Calculated properties

When the CoAuIn(11-20) surface (P3m1) (8.9 Å thick layer) is calculated with v2-sregTM, the total magnetic moment per atom is 0.5 μ_B/atom.

We ran r2SCAN+SOC on the Au2SnBi2(010) surface (P2_1/m) (4.3 Å thick layer) and found that its electronic density of states near the Fermi level (within about 0.2 eV) is 0.272 states/eV per atom.

Experimentally, undoped ZrW2O8 (P213) has a band gap of 4.0 eV (powder). When chlorine on the oxygen site (site 4 of 6) in zirconium tungstate (ZrW2O8) (Pmn2_1) (1/32 substitution) is calculated with HISS, the calculated widest DOS gap near the Fermi level EF is 3.005 eV, the calculated E_gap (HOMO-LUMO) is 2.220 eV, the total spin moment per cell is 1 μB and the largest local spin magnetic moment μ_spin is 0.426 μB.

When Sc2RuSn (P4/mmm) is calculated with MACE-MPA-0 (machine-learned potential), the softest optical mode frequency at q = 0 (negative if unstable) is 82.06 cm⁻¹.